| crystal | symmetry | system | functional | remark | result |
|---|---|---|---|---|---|
| α-alumina | No. 167 | carbon replacing oxygen (C_O), net spin 2 μB at charge 0 and 1 μB at charge -1 | HSE06 | from an extrapolated curve; such barriers missed their lab check, and real ones can be far lower | classical capture barrier from the configuration-coordinate curves (hole capture at charge -1) 1.11 eV |
| bixbyite scandium oxide | - | nitrogen replacing oxygen (N_O), net spin 2 μB at charge +3 and 1 μB at charge +2 | HISS | one charge is never the lowest (negative U); such barriers missed their lab check, and real ones can be far lower | classical capture barrier from the configuration-coordinate curves (electron capture at charge +3) 2.50 eV; Marcus capture barrier (electron capture at charge +3) 2.08 eV; classical capture barrier from the configuration-coordinate curves (hole capture at charge +2) 0.00 eV; Marcus capture barrier (hole capture at charge +2) 0.00 eV |
| 4H-silicon carbide | No. 186 | germanium–vacancy complex (Ge_Si–V_Si), on the hexagonal site of Si and the hexagonal site of Si, net spin 2 μB at charge 0 and 3 μB at charge -1, in a metastable form at charge 0 | HSE06 | the same atoms are lower as another defect; may be a broken-symmetry spin state; the pair isn't bound at some charges; such barriers missed their lab check, and real ones can be far lower | classical capture barrier from the configuration-coordinate curves (hole capture at charge -1) 1.17 eV; Marcus capture barrier (hole capture at charge -1) 1.11 eV |
| zinc-blende indium phosphide | - | antisite phosphorus on the indium sublattice (P_In), net spin 1 μB at charge +1 and 0 μB at charge 0, in a metastable form at charge 0 | DD-r2SCAN | such barriers missed their lab check, and real ones can be far lower | classical capture barrier from the configuration-coordinate curves (electron capture at charge +1) 0.02 eV; Marcus capture barrier (electron capture at charge +1) 0.01 eV; classical capture barrier from the configuration-coordinate curves (hole capture at charge 0) 1.54 eV; Marcus capture barrier (hole capture at charge 0) 1.09 eV |
| rutile titanium dioxide | - | palladium replacing titanium (Pd_Ti), net spin 1 μB at charge -1 and 2 μB at charge -2 | DD-r2SCAN | depends on the cell's size; from an extrapolated curve; such barriers missed their lab check, and real ones can be far lower | classical capture barrier from the configuration-coordinate curves (electron capture at charge -1) 0.02 eV |
| HfZrO4 | Pc | W on Hf's site next to interstitial H, net spin 1 μB at charge 0 and 2 μB at charge -1, in a metastable form at charge -1 | r2SCAN | the carrier changes its orbital on the way; from an extrapolated curve; such barriers missed their lab check, and real ones can be far lower | classical capture barrier from the configuration-coordinate curves (electron capture at charge 0) 0.07 eV; Marcus capture barrier (electron capture at charge 0) 0.06 eV |
| diamond cubic silicon | No. 227 | gold–boron complex (Au_Si–B_Si), net spin 2 μB at charge 0 and 3 μB at charge -1 | HSE06 | the spin is unsure; the pair isn't bound at some charges; from an extrapolated curve; such barriers missed their lab check, and real ones can be far lower | classical capture barrier from the configuration-coordinate curves (hole capture at charge -1) 0.67 eV |
| monoclinic hafnium oxide | No. 14 | calcium–hydrogen complex (Ca_Hf–H_i), net spin 1 μB at charge -2 and 0 μB at charge -3, in a metastable form at charge -2 | HSE06 | one charge is never the lowest (negative U); the pair isn't bound at some charges; the host also self-traps holes; from an extrapolated curve; such barriers missed their lab check, and real ones can be far lower | classical capture barrier from the configuration-coordinate curves (hole capture at charge -3) 0.56 eV |
| α-quartz silica | No. 154 | fluorine interstitial defect (F_i), net spin 0 μB at charge +1 and 1 μB at charge 0, in a metastable form at charge 0 | DD-r2SCAN | the same atoms are lower as another defect; a lower electronic state was found; such barriers missed their lab check, and real ones can be far lower | classical capture barrier from the configuration-coordinate curves (electron capture at charge +1) 0.35 eV; Marcus capture barrier (electron capture at charge +1) 0.76 eV; classical capture barrier from the configuration-coordinate curves (hole capture at charge 0) 0.15 eV; Marcus capture barrier (hole capture at charge 0) 0.21 eV |
| wurtzite aluminum nitride | No. 186 | arsenic replacing aluminum (As_Al), net spin 1 μB at charge -1 and 0 μB at charge -2 | r2SCAN | one charge is never the lowest (negative U); such barriers missed their lab check, and real ones can be far lower | classical capture barrier from the configuration-coordinate curves (electron capture at charge -1) 0.00 eV; Marcus capture barrier (electron capture at charge -1) 0.00 eV; Marcus capture barrier (hole capture at charge -2) 2.49 eV |
| β-silicon nitride | - | titanium–vacancy complex (Ti_Si–V_N), on the N site with 3 Si neighbours at a mean 1.73 Å, net spin 0 μB at charge +3 and 1 μB at charge +2, in a metastable form at charge +2 | r2SCAN | it has rearranged away from the named sites; one charge is never the lowest (negative U); such barriers missed their lab check, and real ones can be far lower | classical capture barrier from the configuration-coordinate curves (hole capture at charge +2) 0.02 eV; Marcus capture barrier (hole capture at charge +2) 0.02 eV |
| diamond-cubic germanium | - | arsenic–phosphorus complex (As_Ge–P_Ge), net spin 0 μB at charge +2 and 1 μB at charge +1 | DD-r2SCAN | the pair isn't bound at some charges; such barriers missed their lab check, and real ones can be far lower | classical capture barrier from the configuration-coordinate curves (hole capture at charge +1) 0.03 eV |